We ran HSE06 on C at the N position (C_N) in aluminum nitride (F-43m) and found that its transition level above valence band (+3/+1) is 0.16 eV and its transition level below conduction band (+3/+1) is 4.39 eV. We ran r2SCAN+rVV10 with HSE06 band edges on tetragonal MgSiAs₂ (001) deposited on cubic InP (100), fit 2 (remark: not checked against measurements) and found that its valence offset (film less substrate) is 0.08 eV. We ran r2SCAN on fergusonite lutetium niobate (C2/c) and found that its electron polaron mass is 6.6 m_e. We ran r2SCAN on Sn₂CuPtLa (P2₁/m) and found that its field gradient Vzz (Pt) is -4.15 ×10²¹ V/m² and its field gradient's asymmetry (Pt) is 0.23. When Fe3Ga2 (C2/m) is calculated with r2SCAN, the plasma frequency is 6.20 eV, the rms Fermi velocity is 6.20 ×10⁵ m/s, the resistivity times mean free path is 10.2 ×10⁻¹⁶ Ω m², the lowest plasma frequency is 5.55 eV, the highest plasma frequency is 6.57 eV and the resistivity times mean free path along best axis is 9.35 ×10⁻¹⁶ Ω m². When CrRh₂Sb (I4/mmm) is calculated with r2SCAN with spin–orbit coupling, the orbital moments (spins along c, Cr) is 0.019 μB, the orbital moments (spins along c, Sb) is 0.002 μB, the orbital moments (spins along a, Cr) is 0.009 μB and the orbital moments (spins along a, Sb) is 0.003 μB. We ran r2SCAN+rVV10 on Cu(HSeO3)2 (P21/c) (at 300 K) and found that its median lifetime (heat carriers along the best direction) is 6.2 ps. When FeMg₂Sc₂ (I4/mmm) is calculated with r2SCAN, the mean spins with what they induce (Fe) is 1.3 μB. When Ba₈SbP₄ (C2/m) is calculated with r2SCAN+rVV10, the energy above hull is 110 meV/atom, the cohesive energy is 3.81 eV/atom, the states at Fermi level is 0.17 per eV per atom, the unenhanced Sommerfeld coefficient is 5.2 mJ/(mol K²) and the formation energy with spin-orbit coupling is -1.136 eV/atom. When NiBa₃O₄ (R-3) is calculated with r2SCAN+U, the energy of formation is -2.40 eV/atom. When Zr₂MnNa₂S₆ (C2/m) is calculated with r2SCAN with spin–orbit coupling, the orbital moments (spins along [0.57 1 0.04], Mn) is 0.004 μB and the orbital moments (spins along [1 −0.15 0.60], Mn) is 0.005 μB. We ran GW (G0W0 from r2SCAN) on Cu₂SrGeSe₄ (Ama2) and found that its calculated least direct gap is 1.90 eV, its quasiparticle weight at valence top is 0.71, its quasiparticle weight at conduction bottom is 0.77, its calculated band gap with spin-orbit coupling is 1.76 eV and its calculated least direct gap with spin-orbit coupling is 1.90 eV. When CrNa₂F₈ (C2/m) is calculated with r2SCAN, the site moments (Cr) is 0.85 μB. When AgZnAsS3 (Cc) is calculated with r2SCAN, the rms displacement along one axis at 298 K (Ag) is 0.172 Å, the rms displacement along one axis at 298 K (Zn) is 0.116 Å, the rms displacement along one axis at 298 K (As) is 0.104 Å and the rms displacement along one axis at 298 K (S) is 0.109 Å. We ran r2SCAN on RuFeHf₂ (P4/mmm) and found that its mean spins by Hirshfeld partitioning (Fe) is 1.00 μB. We ran r2SCAN+rVV10 on TeSe (P1) and found that its rms displacement along one axis at 0 K (Te) is 0.043 Å and its rms displacement along one axis at 0 K (Se) is 0.048 Å.